{"compound": "sapphire (Al2O3)", "system": "Y_Al-Zr_Al associate, charge -1, spin 1, about C1 symmetry, nucleus: Al with 6 O at 1.73 to 2.05 Å, 3.64 Å from the atom with the most spin", "method": "PBEsol on HSE06 geometries", "²⁷Al nuclear quadrupole coupling constant (NQCC) [MHz]": -10.6, "integrated spin magnetization in the atom's Voronoi volume [electrons]": 0.005}